| crystal | system | method | remark | result |
|---|---|---|---|---|
| pristine (111) facet of Cu | ordered monolayer of the carboxylic acid C13H10O2 (R-COOH → RCOO* + ½ H2, R = biphenyl-4-yl), 5.21 molecules per square nanometre, with 2 in the computational cell | rev-vdW-DF2 | this kind of calculation missed its lab check; such changes were mostly too negative | work function difference (coated minus uncoated) -1.78 eV |
| pristine (0001) facet of Co | ordered monolayer of the phosphonic acid C12H27O3P (R-PO(OH)2 → RPO3H* + ½ H2, R = dodecyl), 3.17 molecules per square nanometre, with 1 in the computational cell | rev-vdW-DF2 | this kind of calculation missed its lab check; such changes were mostly too negative | work function difference (coated minus uncoated) -1.09 eV |
| bare m-WO3(001) surface | ordered monolayer of the carboxylic acid C9H18O2 (R-COOH → RCOO* + H*, R = octyl, H* on a surface anion), 1.84 molecules per square nanometre, with 1 in the computational cell | rev-vdW-DF2 | this kind of calculation missed its lab check; such changes were mostly too negative; protons moved, so the layer isn't quite the equation's product | work function change upon coating (vacuum level shift, no band bending) -1.28 eV |
| pristine (110) facet of Mo | ordered monolayer of the carboxylic acid C13H26O2 (R-COOH → RCOO* + ½ H2, R = dodecyl), 4.77 molecules per square nanometre, with 1 in the computational cell | r2SCAN+rVV10 on rev-vdW-DF2 geometries | this kind of calculation missed its lab check; such changes were mostly too negative; a carboxylate has bent over, and binds through its carbon too | work function difference (coated minus uncoated) -0.94 eV |
| β-Si3N4(0001) terminated with 6.0 OH nm⁻² and 6.0 NH nm⁻² | ordered monolayer of the silanetriol C11H26O4Si (O-H* + R-Si(OH)3 → O-Si(OH)2R* + H2O, R = 11-hydroxyundecyl), 4 molecules per square nanometre, with 2 in the computational cell | rev-vdW-DF2 | this kind of calculation missed its lab check; such changes were mostly too negative; the silanes aren't cross-linked | work function change upon coating (vacuum level shift, no band bending) -1.02 eV |
| bare monoclinic HfO2(-111) | ordered monolayer of the amine C4H11N (R-NH2 → RNH2*, R = butyl), 4.58 molecules per nm², 2 per cell | rev-vdW-DF2 | this kind of calculation missed its lab check; such changes were mostly too negative | work function change upon coating (vacuum level shift, no band bending) -2.66 eV |
| bare m-ZrO2(-111) surface | ordered monolayer of the alcohol C12H26O (R-OH → RO* + H*, R = dodecyl, H* on a surface anion), 2.25 molecules per square nanometre, with 1 in the computational cell | rev-vdW-DF2 | this kind of calculation missed its lab check; such changes were mostly too negative | work function change upon coating (vacuum level shift, no band bending) -0.55 eV |
| hydroxyl-covered (0001) plane of α-phase Al2O3 with 15.3 × 10¹⁴ bridging OH groups per cm² | ordered monolayer of the silanetriol C10H7F17O3Si (O-H* + R-Si(OH)3 → O-Si(OH)2R* + H2O, R = 1H,1H,2H,2H-perfluorodecyl), 2.56 molecules per square nanometre, with 1 in the computational cell | BEEF-vdW on rev-vdW-DF2 geometries | this kind of calculation missed its lab check; such changes were mostly too negative; the silanes aren't cross-linked | work function change upon coating (vacuum level shift, no band bending) 0.50 eV |
| (101) surface of α-cristobalite SiO2 with a single-silanol density of 4.9 nm⁻² | ordered monolayer of the aminosilane C12H29NSi (O-H* + R-SiMe2(NMe2) → O-SiMe2R* + HNMe2, R = octyl), 2.45 molecules per square nanometre, with 2 in the computational cell | BEEF-vdW on rev-vdW-DF2 geometries | this kind of calculation missed its lab check; such changes were mostly too negative | work function change upon coating (vacuum level shift, no band bending) -0.76 eV |
| bare W(110) | ordered monolayer of the carboxylic acid C11H5F17O2 (R-COOH → RCOO* + ½ H2, R = 1H,1H,2H,2H-perfluorodecyl), 2.83 molecules per nm², 1 per cell | BEEF-vdW on rev-vdW-DF2 geometries | this kind of calculation missed its lab check; such changes were mostly too negative | work function difference (coated minus uncoated) -0.83 eV |
| pristine (101) face of TiO2 in the anatase structure | ordered monolayer of the amine C12H27N (R-NH2 → RNH2*, R = dodecyl), 2.58 molecules per square nanometre, with 1 in the computational cell | BEEF-vdW on rev-vdW-DF2 geometries | this kind of calculation missed its lab check; such changes were mostly too negative | work function change upon coating (vacuum level shift, no band bending) -1.83 eV |
| unmodified TiN (100) surface | ordered monolayer of the thiol C18H38S (R-SH → RS* + ½ H2, R = octadecyl), 3.74 molecules per square nanometre, with 1 in the computational cell | r2SCAN+rVV10 on rev-vdW-DF2 geometries | this kind of calculation missed its lab check; such changes were mostly too negative | work function difference (coated minus uncoated) 1.56 eV |
| unmodified Cu2O (111) surface | ordered monolayer of the carboxylic acid C7H5F9O2 (R-COOH → RCOO* + H*, R = 1H,1H,2H,2H-perfluorohexyl, H* on a surface anion), 3.23 molecules per square nanometre, with 1 in the computational cell | optB88-vdW on rev-vdW-DF2 geometries | this kind of calculation missed its lab check; such changes were mostly too negative; a non-stoichiometric surface may be more stable; protons moved, so the layer isn't quite the equation's product; includes a rearrangement of the surface | work function change upon coating (vacuum level shift, no band bending) 0.25 eV |
| bare Ru(0001) | ordered monolayer of the sulfonic acid C18H38O3S (R-SO3H → RSO3* + ½ H2, R = octadecyl), 4.54 molecules per nm², 2 per cell | optB88-vdW on rev-vdW-DF2 geometries | this kind of calculation missed its lab check; such changes were mostly too negative; noisy by about 0.05 eV | work function difference (coated minus uncoated) -2.97 eV |
| bare Au(111) | ordered monolayer of the phosphonic acid C18H39O3P (R-PO(OH)2 → RPO3H* + ½ H2, R = octadecyl), 3.43 molecules per nm², 1 per cell | r2SCAN+rVV10 on rev-vdW-DF2 geometries | this kind of calculation missed its lab check; such changes were mostly too negative; without the herringbone reconstruction | work function difference (coated minus uncoated) -0.69 eV |
| dimerized Ge(100)-(2×1) with each dimer atom's dangling bond saturated by one H | ordered monolayer of the alkyne C20H38 (Ge-H* + R-C≡CH → Ge-CH=CHR*, R = octadecyl), 3.13 molecules per square nanometre, with 1 in the computational cell | rev-vdW-DF2 | this kind of calculation missed its lab check; such changes were mostly too negative | work function change upon coating (vacuum level shift, no band bending) -0.77 eV |